According to hybrid DFT (HSE06), SnPbGe4Si10 [Amm2] has a mean distance from Pb to its 4 nearest neighbours of 2.607 Å.
According to DFT (r2SCAN), Sn6PbGeSi4 [No. 21] has a mean distance from Pb to its 4 nearest neighbours of 2.826 Å.